anti-Ruddlesden-Popper Sr4P2O (I4/mmm)
functional: G₀W₀@r2SCAN (with r2SCAN's spin-orbit coupling added)
calculated smallest direct gap from G0W0 with spin-orbit coupling: 2.48 eV
calculated offset of the smallest direct gap above the band gap in G0W0 with SOC: 0.06 eV

Mg10Sb2Te7 (I-4m2), (101) surface
functional: r2SCAN+rVV10
E_surf: 0.50 J/m2

rock-salt KF
functional: PBEsol
net magnetic moment μ: 0.00 μB/atom

Al1 Cd3 Ti2 (Cmcm, orthorhombic)
functional: r²SCAN
average volume per atom: 18.9 Å^3/atom

Ba1 Ga1 O6 Sb1 Sr1(100) (F-43m, cubic), against: water
functional: band alignment (HSE06, as a correction to r2SCAN+rVV10)
remark: from the mean of two faces 2.4 eV apart; about 1.6 eV less on a face of like energy
HSE06 limiting driving force for water splitting at pH 7 on the most stable surface: 0.57 eV

Tl4Hf3O12 (P-1), (01-2) surface
functional: r²SCAN
E_surf: 0.86 J/m2

Al11 K1 O17(0001) (P6_3/mmc, hexagonal), alternative termination
functional: r²SCAN
remark: may be polar
E_surf: 1.75 J/m2

RhIr3Ge4 (Pm)
functional: r²SCAN
calculated density: 12.98 g/cm³
E_hull (compound itself excluded from the hull): 0 meV atom⁻¹
cohesive energy (E_coh): 5.69 eV per atom
DOS at E_F: 0.49 per eV per atom

Ni1 Ru15 Si16 (Fm-3m, cubic)
functional: r²SCAN
B_0: 271 GPa

Re3Al2Si4 (C2/m), interstitial H
functional: PBEsol
interstitial hydrogen binding energy: -1.26 eV
V(host + one H atom) − V(host): 5.2 Å^3
net cell magnetic moment change ΔM for one added H atom: 0.00 μB

Cu1 Na1 Te1 (P6_3/mmc, hexagonal)
functional: r2SCAN+rVV10
calculated density: 5.09 g/cm³
E_hull (compound itself excluded from the hull): 23 meV atom⁻¹
cohesive energy (E_coh): 3.16 eV per atom

Bi5Sc3O12 (I-43m)
functional: r²SCAN
modulus of rigidity (G): 27 GPa
elastic modulus: 72 GPa